Simulation summary

1. vitreous CaMgSi₂O₆, reaction Ca-O + HF → Ca-F + H-O of one molecule with one Ca-O bond, a single representative Ca–O bond, 2.43 Å, whose attacked Ca has 7 O nearest neighbours and whose leaving O has 1 Si and 3 Ca at angles of 105°, 110° and 117° to it, after the reaction step: r²SCAN+rVV10 (remark: a learned potential made the glass; other bonds change too) atoms-in-molecules (AIM) charge on the Ca undergoing attack 1.63 e, Bader charge q(O) of the leaving atom -1.55 e, partial charge (Bader) on the molecule's F -0.81 e, net Bader charge on the transferring H 0.68 e